When monoclinic CoW(PO4)2 [P2_1/m, No. 11] is calculated with r2SCAN+U, the modulus of rigidity (G) is 37.1 GPa, the Young's modulus E is 91.9 GPa, the Poisson ratio is 0.24, the ρ_calc is 5.05 g/cm3, the bulk modulus B is 56.8 GPa and the elastic anisotropy index Aᵁ is 0.86.

When orthorhombic Rh7Zn5B3 (rhodium zinc boride) [Pmma, No. 51] is calculated with DFT-r2SCAN, the C44 is 82.5 GPa, the C55 is 74.7 GPa and the C66 is 82.7 GPa.

We ran DFT-r2SCAN on rhombohedral La-Rh-Ir-Au compound La8RhIr3Au4 [R-3m, No. 166] and found that its avg. Bader charge (La) is 1.46 e, its avg. Bader charge (Rh) is -1.61 e, its avg. Bader charge (Ir) is -1.80 e and its avg. Bader charge (Au) is -1.18 e.

We ran r2SCAN+U on monoclinic Ba3CuFe2O9 (barium copper iron oxide) [C2/m, No. 12] and found that its formation energy is -1.92 eV atom⁻¹.

When Na3In(PO4)2 [C2/m] is calculated with DFT-r2SCAN, the modulus of rigidity (G) is 44.8 GPa, the Young's modulus E is 113 GPa, the Poisson ratio is 0.27, the ρ_calc is 3.74 g/cm3, the bulk modulus B is 80.4 GPa and the elastic anisotropy index Aᵁ is 0.59.

When triclinic C18H16N14O2Zn [P-1, No. 2] is calculated with r2SCAN+rVV10, the avg. Bader charge (Zn) is 1.39 e, the avg. Bader charge (C) is 0.39 e, the avg. Bader charge (O) is -1.27 e, the avg. Bader charge (N) is -0.69 e and the avg. Bader charge (H) is 0.24 e.

We ran DFT-r2SCAN on orthorhombic Ca-Ni compound Ca3Ni2 [Cmmm, No. 65] and found that its Ni 3d orbital occupancy per atom is 9.1 and its centre of gravity of the occupied Ni 3d states with respect to the Fermi energy is -1.58 eV.

We ran r2SCAN+rVV10 on rhombohedral BaLaS2 (barium lanthanum sulfide) [R-3m, No. 166] and found that its C11 is 110 GPa, its C12 is 33.8 GPa, its C13 is 50.3 GPa, its C33 is 98.4 GPa, its C44 is 52.6 GPa and its C14 is 21.4 GPa.

When rhombohedral Y-V-Co compound Y2V2Co15 [R-3m, No. 166] is calculated with DFT-r2SCAN, the μ_Y is -0.24 Bohr magnetons and the μ_V is -0.39 Bohr magnetons.

We ran r2SCAN+rVV10 on monoclinic C4H18CaCl2O8 [C2/c, No. 15] and found that its electron effective mass is 0.75 m_e.

We ran DFT-r2SCAN on URuH5 [Immm] and found that its U-projected spin moment magnitude from a calculation with spin-orbit coupling is 1.91 Bohr magnetons.

We ran r2SCAN+rVV10 on C9H7I2Mo [P-1] and found that its n-type DOS effective mass is 2.3 m_e, its N_c at 300 K is 8.6e+19 cm^-3, its ΔE to next CB is 0.09 eV, its effective mass (holes) is 5.8 m_e, its density-of-states mass m_d* for holes is 6.6 m_e and its valence band effective density of states N_v at 300 K is 4.3e+20 cm^-3.

When trigonal Na6Hg3F14 (sodium mercury fluoride) [P3, No. 143] is calculated with DFT-r2SCAN, the formation energy is -2.15 eV atom⁻¹.

We ran DFT-r2SCAN on tetragonal LaCr2P2 (lanthanum chromium phosphide) [I4/mmm, No. 139] and found that its atomic volume is 18.1 Å³ per atom.

When monoclinic Mg5(CO3)4(OH)2·4H2O [P2_1/c, No. 14] is calculated with DFT-HSE06, the computed band-gap energy is 6.54 eV.

When monoclinic Sc3Te2Se2 [C2/m, No. 12] is calculated with r2SCAN+rVV10, the small-sphere absorption in water over the 400–700 nm range is 8.6 μm²/μm³ and the small-sphere absorption in water over the 700–1350 nm range is 7.8 μm²/μm³.